Q: What does transition-state theory on r2SCAN+rVV10 give for RuO4 adsorbed on a full inhibitor layer of isopropanol (bound by iPrOH → C3H7O* + ½ H2; 3.8 per nm²) on Ru (0001), bare (1.57 nm² cell, gas at 10 Pa) (remark: not checked against measurements; the inhibitors move aside, over an unknown barrier; with estimated vibrations)?
A: The log10(θ) at adsorption-desorption equilibrium for the intact molecule, 250 °C, reactions ignored is 0.0.